* K3Y2NpTe6 (space group C2/m): r2SCAN+rVV10 electron density of states mass 0.91 m_e, effective density of conduction states at 300 K 2.2e+19 per cm³, distance to the next conduction band of its spin 0.15 eV, distance to the conduction bottom of the other spin 0.15 eV, hole mass 0.87 m_e, hole density of states mass 0.58 m_e
* VCaSb<sub>2</sub>O<sub>8</sub> (space group Cmmm): r2SCAN+U quadrupole coupling size (V) 10.7 MHz, highest NQR line (V) 2.29 MHz, field gradient Vzz (Sb) 10.7 ×10²¹ V/m², field gradient's asymmetry (Sb) 0.55, quadrupole coupling size (Sb) 140 MHz, highest NQR line (Sb) 39.9 MHz
* Ga<sub>6</sub>Ti<sub>5</sub>Hf (space group Immm): DFT-r2SCAN reflectance (450 nm) 45 %, reflectance (550 nm) 47 %, reflectance (633 nm) 49 %, reflectance (650 nm) 50 %
* Rh<sub>2</sub>SrF<sub>11</sub> (space group I4/mcm): DFT-r2SCAN mean Bader charge (Sr) 1.79 e, mean Bader charge (Rh) 2.18 e, mean Bader charge (F) -0.56 e